DFT results

* magnesium- and silicon-codoped wurtzite GaN, with 16.7% and 16.7% of cation sites occupied, respectively, (0001) film, 0% biaxial strain, one Ga32Mg8Si8N48 SQS, single-domain: DFT (r2SCAN) (remark: not checked against measurements) 33 component of the piezoelectric stress tensor e 0.85 C/m2, 31 component of the piezoelectric stress tensor e -0.42 C/m2, 15 component of the piezoelectric stress tensor e -0.28 C/m2, e31,f -0.65 C/m2
* Si46N32C26H28 model of a-SiCN:H at 21 at% H, one H2O molecule, min.-energy site, 1 cell, d(center–nearest atom) = 2.05 Å in pristine glass, min. contact d(H···H) = 2.00 Å: r²SCAN+rVV10 (remark: not checked against measurements; the glass is a bond-switching model; for the intact gas, which may also react with the glass) ΔE_sol (free gas → dissolved state, negative if exothermic) -0.72 eV, ZPE correction to the solution energy 0.09 eV
* monoclinic InGaZnO4 [No. 10], hafnium–vacancy defect pair (HfIn–VZn), Ga and Zn ordered in rows, charge 0, spin 1/2, on the In site with 6 O at a mean 2.19 Å, about C1 symmetry, nucleus: O with 1 Ga at 1.89 Å and 1 Zn at 1.99 Å, with the most spin: PBEsol on HSE06 geometries (remark: this charge is never the stable one) isotropic ¹⁷O HFCC -20.4 MHz, anisotropic ¹⁷O hyperfine coupling constant b (A∥ = a + 2b) -83.1 MHz, ¹⁷O quadrupole coupling constant -7.34 MHz, atomic spin population (Voronoi partitioning) 0.568 electrons
* V,N-codoped monoclinic Hf0.5Zr0.5O2 (P21/c) with V on 6.25% of cation sites and N on 3.12% of anion sites, σ = 0, single SQS configuration, Hf15Zr15V2O62N2: r²SCAN+rVV10 average low-frequency dielectric constant at constant strain 19.4, lowest principal static κ at fixed strain 16.4, intermediate principal component of the static permittivity tensor (clamped) 20.8, largest principal static ε_r at constant strain 21.0